Calculated properties

clean Ru(0001), tetrakis(dimethylamido)hafnium adsorbed on a full inhibitor layer of 1,2,4-triazole (bound by triazole → C2H3N3*; 3.8 per nm²), 1.57 nm² supercell by transition-state theory on r2SCAN+rVV10 (remark: not checked against measurements; with estimated vibrations) -> Arrhenius activation energy of molecular desorption (250 °C) 0.82 eV, log10 of the prefactor of molecular desorption in s⁻¹ (250 °C) 19.1, log10 of the rate constant of molecular desorption in s⁻¹ (150 °C) 9.2, log10 of the rate constant of molecular desorption in s⁻¹ (250 °C) 11.1, log10 of the rate constant of molecular desorption in s⁻¹ (350 °C) 12.4
InGaZnO4 (R3m) with Sn on 6.25% of the Ga sites (7.7×10²⁰ cm⁻³), crystal with Ga and Zn in separate layers, periodic array of neutral dopants, at the undoped r2SCAN lattice, no spin-orbit coupling by r²SCAN (remark: not checked against measurements) -> Fermi level above the conduction band edge (undoped host with as many electrons in jellium) 1.003 eV